DFT-r2SCAN gives Zr2Fe3Co (No. 194) a formation energy from the elements of -0.21 eV per atom.
DFT-r2SCAN gives CsErP2O7 (P21/c) a dNN(P–O) of 1.51 Å, a dNN(Er–O) of 2.18 Å and a dNN(Cs–O) of 3.08 Å.
DFT-HSE06 gives NO2F (P21/c) a computed Eg^dir of 6.47 eV and a computed band gap with SOC of 6.47 eV.
r²SCAN+U gives MgMn3CrO8 (No. 8) an electron effective mass along b of 1.8 m0, an electron m* at 22° relative to the a–b plane normal of 2.2 m0 and an electron effective mass me* at 2° to [10−1] of 7.5 m0.
DFT-r2SCAN predicts that WSb2O6 (No. 41) has a hole mass parallel to the c-axis of 0.90 m0, an effective mass of holes in the a direction of 3.0 m0 and an effective mass of holes in the b direction of 6.8 m0.
DFT-r2SCAN predicts that LaMgCu2 (R-3m) has an ε′(633 nm) of -6.3 and an ε″(633 nm) of 16.
DFT-r2SCAN predicts that GdFe4B (No. 191) has an ωp of 3.20 eV, a root-mean-square Fermi velocity of 3.77 ×10⁵ m/s, an electrical resistivity times electron MFP of 20.9 ×10⁻¹⁶ Ω m², a minimum unscreened plasma frequency of 2.49 eV, a ħω_p (max) of 4.27 eV and a ρ × λ (best axis) of 14.3 ×10⁻¹⁶ Ω m².
DFT-r2SCAN gives Ti3TaRh4 (No. 51) a ρλ along the worst axis of 13.3 ×10⁻¹⁶ Ω m².